β-Si3N4(0001) with 6.0 F and 6.0 NH per nm² and adsorbed W(CO)6, coverage 0.67 per nm², intact | r²SCAN+rVV10 (remark: not checked against measurements) | adsorption energy (negative if bound) -0.55 eV
Al(N(CH3)2)Br2 adsorbed on Al-terminated Al3Ta(110) | rev-vdW-DF2 (remark: this method missed its lab check) | adsorption energy (negative if bound) -2.83 eV | formation energy (against Al(s), HBr(g), CH4(g), NH3(g) and H2(g)) -3.35 eV
SiBr3N(CH3)2 on Si-terminated tetragonal WSi2(112) | optB88-vdW//rev-vdW-DF2 (remark: the same calculation in rev-vdW-DF2 missed its lab check) | adsorption energy (negative if bound) -1.13 eV | formation energy (against CH4(g), NH3(g), SiH4(g), HBr(g) and H2(g)) -2.20 eV
acetylacetone (enol) adsorbed on α-cristobalite SiO2(101) with 4.9 single silanols per nm², coverage 0.61 per nm², intact | rev-vdW-DF2//r²SCAN+rVV10 (remark: the same calculation in r2SCAN+rVV10 missed its lab check) | adsorption energy (negative if bound) -0.94 eV
InCp adsorbed on hydroxylated β-Ga2O3(010), with 5.8 terminal OH and 5.8 bridging OH per nm², coverage 0.73 per nm², intact | ωB97M-V//r²SCAN+rVV10 (remark: not checked against measurements) | adsorption energy (negative if bound) -0.83 eV
adsorbed SiF2I2 on the Si-terminated (011) facet of PtSi (axes chosen so that b < a < c) | RPBE//rev-vdW-DF2 (remark: the same calculation in rev-vdW-DF2 missed its lab check) | adsorption energy (negative if bound) 0.29 eV | formation energy (against HF(g), SiH4(g), HI(g) and H2(g)) -3.08 eV
CF3COOH/Si(100)-(2×1)-Cl (one Cl bonded to each dimer atom), coverage 0.85 per nm², intact | rev-vdW-DF2//r²SCAN+rVV10 (remark: not checked against measurements; at best metastable, as a reacted form is lower in r2SCAN+rVV10) | adsorption energy (negative if bound) -0.24 eV
AlHF2 on the mixed aluminum/cobalt-terminated CoAl (110) surface | r²SCAN+rVV10//rev-vdW-DF2 (remark: the same calculation in rev-vdW-DF2 missed its lab check; the slab's lower magnetic state isn't used) | adsorption energy (negative if bound) -3.05 eV | formation energy (against Al(s), HF(g) and H2(g)) -5.22 eV
EtSH adsorbed on bare α-Al2O3(0001), coverage 0.73 per nm², intact | RPA@PBEsol//r²SCAN+rVV10 | adsorption energy (negative if bound) -1.19 eV
Ti(CH3CH(CH3)O)4 adsorbed on Si-terminated C49-TiSi2(021) (axes a < c < b) | RPBE//rev-vdW-DF2 (remark: the same calculation in rev-vdW-DF2 missed its lab check) | adsorption energy (negative if bound) 0.65 eV | formation energy (against Ti(s), CH4(g), H2O(g) and H2(g)) 7.41 eV
Al(CH3)BrCl/γ-TiAl(110) (Al-terminated) | optB88-vdW//rev-vdW-DF2 (remark: the same calculation in rev-vdW-DF2 missed its lab check) | adsorption energy (negative if bound) -1.76 eV | formation energy (against Al(s), HBr(g), CH4(g), HCl(g) and H2(g)) -3.53 eV
PF5 adsorbed on the clean Cu(111) surface, coverage 1.14 per nm², intact | r²SCAN+rVV10 (remark: this method missed its lab check) | adsorption energy (negative if bound) -0.27 eV